Simulation summary

BaZrO3 (perovskite, 8 f.u. cell, 1 C in place of Zr), stress-free, space group R3m; r2SCAN+rVV10 (remark: not checked against measurements; its symmetry isn't settled); mean bond length of Ba 2.951 Å; shortest bond of Ba 2.763 Å; effective coordination number of Ba 11.5; largest displacement of Ba from its ideal site 0.36 Å; mean bond length of Zr 2.077 Å; shortest bond of Zr 1.894 Å
interstitial O near the interface of amorphous HfO2 on amorphous In2O3, 1.0 Å into the amorphous In2O3 from interface 1, bonded to 1 Hf + 2 In at charge +2, bonded to 2 Hf + 2 In at charge -2, Fermi level at the VBM of amorphous In2O3, against O2 molecules; DFT (r2SCAN) (remark: one site in one model; the defect moves or rebonds away from this site; not converged with the cell's size; its depth differs with its charge; not checked against measurements); formation energy (charge -1) 1.87 eV; formation energy (charge -2) 2.50 eV
a Ge vacancy near the interface of HfO2 on Ge(001), 4.7 Å into the Ge from interface 1, the upper (001) face of Ge against HfO2, at a site bonded to 4 Ge; hybrid DFT (HSE06) (remark: one site in one model; not converged with the cell's size; this method missed its lab check); transition level above valence band of amorphous HfO2 (-1/-2) 2.00 eV; transition level below conduction band of amorphous HfO2 (-1/-2) 3.56 eV
hydrogen interstitial near the heterointerface of an amorphous Al2O3 film on amorphous Si3N4, 3.8 Å into the amorphous Si3N4 from interface 2, bonded to 1 N at charge +1, bonded to 1 Si at charge -1, Fermi level at the VBM of amorphous Si3N4, against H2 molecules; hybrid DFT (HSE06) (remark: one site in one model; its rebonding leaves an atom further out short of a bond; the H stays a proton, with its electrons on the stack's own atoms; not checked against measurements); formation energy (charge 0) 1.15 eV
bare alpha-Al2O3 (0001), O atom (bonded to W, and to Al of the surface) of intact adsorbed WOCl4, coverage 0.73 per nm²; r2SCAN on r2SCAN+rVV10 geometries (remark: partly dissociated, with a bond stretched by over 18%; at best metastable, as a reacted form is lower; a bond of the surface opens); Bader charge of O (ground state) -1.01 e
the reaction SiBr2N(CH3)2* → N(CH3)2* + SiBr2* on Sc/Si-terminated ScSi(010) (axes c < a < b); harmonic transition-state theory on rev-vdW-DF2 (remark: this method missed its lab check on barriers; only an estimate, as no saddle converged; further bonds break past the saddle); log10 of the forward rate constant in s⁻¹ (200 °C) 6.9; log10 of the forward rate constant in s⁻¹ (300 °C) 8.0; log10 of the forward rate constant in s⁻¹ (400 °C) 8.8; log10 of the backward rate constant in s⁻¹ (300 °C, per site at unit coverages) 1.4
reaction Rh(EtCp)(cod)* → Rh(EtCp)* + cod* on Rh(111) precovered with 5.7 NH per nm², 1.57 nm² cell, cod: 1,5-cyclooctadiene; harmonic transition-state theory on RPBE//rev-vdW-DF2 (remark: the barrier may be too high, as the path starts above the reactants' lowest state; DFT didn't follow the whole path; may be too fast, as any rise to the separated fragments isn't counted); log10 of the reaction probability per collision from the gas (300 °C, if the layer doesn't block it) -36.7
amorphous In-Ga-Zn oxide (In:Ga:Zn = 1:2:1), O atom (bonded to 1 In, 1 Ga and 1 Zn at 1.85 to 2.21 Å), defect-free, quenched sample 7; LAK on r2SCAN geometries (remark: such values missed their lab check; a learned potential made the glass); quadrupole coupling C_Q of ¹⁷O 4.82 MHz
ferroelectric orthorhombic HfO2, O_i, net spin 0 μB at charge +2 and 1 μB at charge +1, in a metastable form at charge +1; HSE06 + one-dimensional multiphonon theory (remark: a lower electronic state was found; one charge is never the lowest (negative U); the carrier changes its orbital on the way; such values missed their lab check badly, and real capture can be far faster); direct multiphonon capture cross-section at 300 K (hole capture at charge +1) 1.8e-17 cm²; direct multiphonon capture cross-section at 150 K (hole capture at charge +1) 3.5e-18 cm²; direct multiphonon capture cross-section at 450 K (hole capture at charge +1) 3.9e-17 cm²; direct multiphonon capture coefficient at 300 K (hole capture at charge +1) 1.2e-10 cm³/s; activation energy of the capture cross-section near 300 K (hole capture at charge +1) 0.05 eV
Co (P63/mmc), Sb on Co's site at the basal ⟨a⟩ edge dislocation, Burgers vector 1/3⟨11-20⟩, line along ⟨1-100⟩, glide plane (0001), one defect per 8.7 Å of line; r2SCAN on RPBE geometries (remark: this method missed its lab check in other metals; this method wrongly puts fcc cobalt below hcp); binding energy to the dislocation (positive if they attract) 0.24 eV
(101)-oriented α-cristobalite SiO2 with 4.9 single surface silanol groups per square nanometer, etch step (*O)3SiF + HF(g) + H2O(g) → (*O)2SiF2 + *OH + H2O(g) (HF breaking the Si-O back bond, with H2O as the proton's relay; biaxially strained by -4%), 1.50 nm² cell; transition-state theory on r2SCAN+rVV10 (remark: this method missed its lab check on barriers; the products lie above the transition state); log10 of the rate constant of crossing the barrier in s⁻¹ (from the adsorbed state, 25 °C) -9.5; log10 of the rate constant of crossing the barrier in s⁻¹ (from the adsorbed state, 250 °C) -0.3; log10 of the rate constant of crossing the barrier in s⁻¹ (from the adsorbed state, 600 °C) 4.6
(110) ZnF2, top Zn atom (originally bonded to 5 F) carrying 1 CH3COO (the surface has 1 F fewer), 1.65 nm² cell; r2SCAN+rVV10; Bader charge of the Zn atom 1.51 e; total Bader charge of the ligands -0.67 e; outward displacement of the Zn atom 0.15 Å; length of the Zn atom's shortest bond to the surface 2.04 Å; number of the Zn atom's remaining bonds to the surface 5